First-principles data

| crystal | symmetry | case | theory | remark | result |
|---|---|---|---|---|---|
| Ti3Cu2Al4 | C2/m | (010) surface, 8.5 Å film | r2SCAN | - | γ_surf 1.85 J/m² |
| MgP2 | Pna21, orthorhombic | - | WC | - | reciprocal of the direction-averaged inverse hole effective mass 0.789 m_e |
| SrCo4Ge6(001) | I-42m, tetragonal | 4.3 Å thick film | PBEsol | - | theoretical band gap Eg 0.00 eV |
| PdAuAgIn | I-4m2 | Pt substituting for Pd, 1 in 8 | r2SCAN | - | lattice parameter a 4.224 Å; lattice constant c 7.800 Å; average distance from the dopant site to its 12 nearest neighbors 2.914 Å; relative change in volume per atom 0.023 % |
| ScPtCu | I4mm | (100) surface, 8.4 Å film | WC | doubtful: it includes the strain energy of another functional's geometry | γ_surf 2.08 J/m² |
| TiBr2I | Cmcm, orthorhombic | Sn_Ti defect, substitution level 1/8 | rVV10 | - | spin polarisation in the vicinity of the Fermi level 23.87 %; maximum spin magnetic moment on a single atom 0.830 μB |
| Ba2CN2Br2(010) | C2/m, monoclinic | 6.9 Å thick film | PET-OMat-S (machine-learned potential) | - | γ_surf 0.29 J/m² |
| Cu4SnPb7 | P-43m, cubic | - | r2SCAN | - | ΔHf 0.16 eV/atom |
| PtPd6Au2 | C2/m | - | PBEsol | - | Debye temperature from elastic constants 256.9 K |
| Pt5Pd2Zn | Pbam, orthorhombic | Ag_Pd defect, substitution level 1/8 | HSE06 | - | density of states within about 0.4 eV of the Fermi energy 0.716 states/eV per atom |
| CuAl11(100) | C2/m, monoclinic | 14.5 Å thick film | r2SCAN | - | average nearest-neighbor distance ⟨dNN⟩ 2.699 Å; separation of the film's two opposite outermost atomic planes 13.23 Å; shortest interatomic contact 2.566 Å |
| Sr3Mg2Cu2As4 | P-3m1 | - | HSE06 | - | theoretical maximum gap around the Fermi energy 1.049 eV; theoretical E_gap (HOMO-LUMO) 1.049 eV |
| BaSe2S | P-421m | - | HSE03 | - | theoretical band gap Eg 1.76 eV |
| Mg2Cd3S4Te | I-4m2, tetragonal | - | r²SCAN+D3(BJ)-ATM | doubtful: it includes the strain energy of another functional's geometry | ΔHf -1.10 eV/atom |
| Cu11Sb3 | Pm, monoclinic | neutral Sb_Cu defect (site 1 of 11), 28-atom supercell, Cu-rich conditions | vdW-DF2 | doubtful: it includes the strain energy of another functional's geometry | defect formation enthalpy ΔHf 2.39 eV |
| UV2O6 | P-31m, trigonal | - | HSE06 | - | maximum spin magnetic moment on a single atom 1.176 μB |
| MnNi2 | - | (001)-oriented slab, ~11 Å slab cut parallel to {100} of the cubic parent structure, with Pd occupying the outermost Mn sites | PBEsol | - | theoretical band gap Eg 0.00 eV |
| ZnGeSn2O6 | R3, rhombohedral | Al_Ge defect, substitution level 1/4 | HSE06 | - | theoretical maximum gap around the Fermi energy 1.258 eV; theoretical E_gap (HOMO-LUMO) 0.000 eV |
| La2Pd4NiSb3 | P-4m2 | - | r2SCAN | - | lattice parameter a 4.511 Å; lattice constant c 10.55 Å |
| Zr3PdCu2Al3 | P-62m, hexagonal | Au_Cu defect, substitution level 1/12 | PET-OMAD-S (machine-learned potential) | - | substitution energy E_sub -0.75 eV |
| TaNbCo3Al3 | P4mm, tetragonal | Au_Co defect (next to 4 Al, 4 Co and 4 Ta), substitution level 1/12 | r²SCAN+rVV10 | doubtful: it includes the strain energy of another functional's geometry | substitution energy E_sub -0.06 eV |
| CaCu9Cd2(100) | P4/mbm, tetragonal | 12.4 Å thick film | r²SCAN+SOC | - | work function 4.39 eV |
| CoNi2InSb(11-20) | P-6m2, hexagonal | 6.2 Å thick film | PBEsol+DMFT | - | largest screened d-shell local moment in the paramagnetic phase 0.603 μB; max. instantaneous d moment 1.468 μB; quasiparticle mass enhancement 1.732 |
| Sb2S2Te | R3m, rhombohedral | ultrathin sheet, 1L | r2SCAN | doubtful | conduction band minimum below the vacuum level 3.97 eV |
| LaVO4(001) | I41/a, tetragonal | 8.9 Å thick film | MACE-MPA-0 (machine-learned potential) | - | γ_surf 0.69 J/m² |
| RuCo4Ni(110) | Amm2, orthorhombic | 6.4 Å thick film | WC | - | theoretical band gap Eg 0.00 eV |
| A15 Cr3Rh | Pm-3n, cubic | - | EV93 | - | density of states within about 0.4 eV of the Fermi energy 1.417 states/eV per atom |
| Cu2CdIn2Se5 | Cm | (010) surface, 4.1 Å film | HSE12 | doubtful: it includes the strain energy of another functional's geometry | γ_surf 0.29 J/m² |
| Cd2OS | Pnma | Cu substituting for Cd (4-fold site), 1 in 16 | r2SCAN | - | lattice parameter a 5.761 Å; unit-cell parameter b 3.700 Å; lattice constant c 13.84 Å; average distance from the dopant site to its 2 nearest neighbors 1.951 Å; relative change in volume per atom -2.638 % |
| TlAt(001) | Fm-3m, cubic | 14.0 Å thick film | HSE06 | - | theoretical band gap Eg 2.62 eV |
| B2 CoAl | Pm-3m, cubic | - | r2SCAN | - | V/N 11.2 Å³ per atom |
| Zr6Ga2P | P-62m | - | PET-OMat-S (machine-learned potential) | - | elastic stiffness c44 67.74 GPa; maximum phonon frequency at Γ (simulation cell) 367.3 cm-1; νH 0.280; longitudinal acoustic velocity (polycrystalline average) 5.382 km s⁻¹; polycrystalline shear wave velocity 2.976 km s⁻¹; Debye temperature from elastic constants 363.5 K |